| Crystal | Symmetry | Case | Method | Result |
|---|---|---|---|---|
| ScYSi$_{2}$O$_{7}$ | C2, No. 5 | ε$_{biax}$ = -1% in the (001) plane | DFT (PBE) | longest Si bond length in the first coordination shell 1.647 Å; ε$_{⊥}$ (normal to the (001) plane) 1.043 % |
| Ti$_{2}$TaZrSi$_{4}$ | Pmmm, No. 47 | - | DFT (PBEsol) | longest Si bond length in the first coordination shell 2.950 Å |